Computed values

Formula & Space group & Method & Result \\
\hline
C$_2$TaV & P$\bar{6}$m2, no. 187 & PET-OMAD-S (machine-learned potential) & shear modulus (Hill average) 147.7 GPa; Young's modulus (Hill average) 383.3 GPa; elastic constant C11 552.4 GPa; elastic constant C12 170.2 GPa; elastic constant C13 213.6 GPa; elastic constant C33 547.5 GPa \\
NaAgIn2S4 & C2/m & PET-MAD-S 1.6+D3(BJ) (machine-learned potential) & shear modulus (Hill average) 21.40 GPa; Young's modulus (Hill average) 57.66 GPa; Poisson's ratio (Hill average) 0.347; longitudinal speed of sound in a polycrystal 4.277 km/s; transverse speed of sound in a polycrystal 2.068 km/s; elastic Debye temperature 253.8 K \\